We ran PBEsol ΔSCF on r²SCAN+rVV10 geometries on a C atom (in C8H18N2W; bonded to 3 H and C; one of 6 alike) of the adsorbed product of the step O-H* + O-W(NtBu)2(NMe2)* → (O)2W(NtBu)2* + HNMe2 (earlier: W(NtBu)2(NMe2)2 binds at O-H and loses NMe2 as HNMe2) on OH-terminated amorphous SiO2 (4.1 OH nm⁻²) (coverage 0.69 per nm²) (remark: its lab check passed, but had no case like this; one small patch, and a learned potential made the glass; the surface is metastable, as it has a lower form; the product may have lower forms) and found that its C 1s core-electron binding energy (CEBE) from the adsorbate-free substrate's vacuum level on a scale anchored to one measured line is 289.80 eV.
We ran RPBE ΔSCF on r²SCAN+rVV10 geometries on a C atom (in C10H28N5Ta; bonded to 3 H and N; one of 9 alike) of reacted Ta(NMe2)5 (split into C10H28N5Ta (on Ir and O) and 2 × H (on Ir)) on Ir(111) with a quarter monolayer of O adsorbed at fcc hollows in a (2×2) pattern (coverage 0.98 per nm²) (remark: its lab check passed, but had no case like this; other products may be lower) and found that its binding energy Eb of the carbon 1s level with respect to the Fermi energy after calibration to one experimental line is 285.64 eV.
When a C atom (in C9H24HfN3; bonded to 3 H and C; C-C 1.52 Å) of the adsorbed product of the step Hf(NEtMe)4 → Hf(NEtMe)3* + NEtMe* on bare Ge(100), with buckled dimers (p(2×2)) (coverage 0.78 per nm²) is calculated with HSE06 ΔSCF on r²SCAN+rVV10 geometries (remark: its lab check passed, but had no case like this; the product may have lower forms), the C 1s core-electron binding energy (CEBE) from the adsorbate-free substrate's vacuum level on a scale anchored to one measured line is 290.44 eV.
When a C atom (bonded to 2 H and C, and to 2 Mo of the surface) of intact adsorbed C2H4 on clean Mo(110) surface (coverage 0.89 per nm²) is calculated with RPBE ΔSCF on r²SCAN+rVV10 geometries (remark: at best metastable, as a reacted form is lower), the binding energy Eb of the carbon 1s level with respect to the Fermi energy after calibration to one experimental line is 284.01 eV.
We ran PBEsol ΔSCF on r²SCAN+rVV10 geometries on a C atom (in C3H9Si; bonded to 3 H and Si; one of 3 alike) of the adsorbed product of the step O-H* + SiMe3(NMe2) → O-SiMe3* + HNMe2 on OH–Si(111) with 100% coverage of the atop sites (coverage 0.87 per nm²) (remark: its lab check passed, but had no case like this; an idealized termination; the product may have lower forms) and found that its C 1s core-electron binding energy (CEBE) from the adsorbate-free substrate's vacuum level on a scale anchored to one measured line is 288.55 eV.
When a C atom (bonded to H, C and S; C-C 1.36 Å, C-S 1.71 Å) of intact adsorbed thiophene on pristine α-Al2O3(0001) (coverage 0.73 per nm²) is calculated with PBEsol ΔSCF on r²SCAN+rVV10 geometries (remark: its lab check passed, but had no case like this), the C 1s core-electron binding energy (CEBE) from the adsorbate-free substrate's vacuum level on a scale anchored to one measured line is 290.81 eV.
We ran HSE06 ΔSCF on r²SCAN+rVV10 geometries on a C atom (in C5MoO5; bonded to O and Mo; C-O 1.15 Å, C-Mo 1.97 Å) of the adsorbed product of the step Mo(CO)6 → Mo(CO)5* + CO on monoclinic HfO2(-111) hydroxylated to 2.3 bridged and 2.3 terminal OH groups/nm² (coverage 0.76 per nm²) (remark: its lab check passed, but had no case like this; the product may have lower forms) and found that its C 1s core-electron binding energy (CEBE) from the adsorbate-free substrate's vacuum level on a scale anchored to one measured line is 291.87 eV.
We ran PBEsol ΔSCF on r²SCAN+rVV10 geometries on a C atom (bonded to 2 C, and to 3 Ru of the surface; one of 2 alike) of intact adsorbed 3-hexyne on clean Ru(0001) surface (coverage 0.99 per nm²) (remark: its lab check passed, but had no case like this) and found that its binding energy Eb of the carbon 1s level with respect to the Fermi energy after calibration to one experimental line is 284.26 eV.
We ran PBEsol ΔSCF on r²SCAN+rVV10 geometries on a C atom (in C4H10AlO; bonded to H, O and 2 C) of reacted AlMe2(OiPr) (split into C4H10AlO (on Ni and Si) and CH3 (on Si)) on bare (010) surface of NiSi (space group Pnma, b < a and b < c) (coverage 0.44 per nm²) (remark: its lab check passed, but had no case like this; the thin slab distorts; the surface is metastable, as it has a lower form; other products may be lower) and found that its binding energy Eb of the carbon 1s level with respect to the Fermi energy after calibration to one experimental line is 286.79 eV.
When a C atom (bonded to 3 H and N; one of 4 alike) of intact adsorbed SiMe2(NMe2)2 on clean Si-Co-Si trilayer-terminated CoSi2(111) (coverage 0.91 per nm²) is calculated with PBEsol ΔSCF on r²SCAN+rVV10 geometries (remark: its lab check passed, but had no case like this; the hole is probably overscreened in this small cell), the binding energy Eb of the carbon 1s level with respect to the Fermi energy after calibration to one experimental line is 285.85 eV.
When a C atom (bonded to 3 H and C; the higher in binding energy of 2 such; one of 2 alike) of gaseous bis(1-dimethylamino-2-methyl-2-propoxo)germanium (Ge(dmamp)2) (isolated molecule) is calculated with PBEsol ΔSCF on r²SCAN+rVV10 geometries, the C 1s binding energy (referenced to the vacuum level, calibrated to one measured line) is 289.94 eV and the C 1s BE shift from C with 4 bonded H neighbors in CH4 vapor is -0.90 eV.
We ran HSE06 ΔSCF on r²SCAN+rVV10 geometries on a C atom (in C3H9Si; bonded to 3 H and Si; one of 3 alike) of the adsorbed product of the step O-H* + SiMe3(NMe2) → O-SiMe3* + HNMe2 on (111) facet of Y2O3 in the bixbyite structure, hydroxylated to 3.1 bridging OH per nm² (coverage 0.52 per nm²) (remark: its lab check passed, but had no case like this; the product may have lower forms) and found that its C 1s core-electron binding energy (CEBE) from the adsorbate-free substrate's vacuum level on a scale anchored to one measured line is 288.82 eV.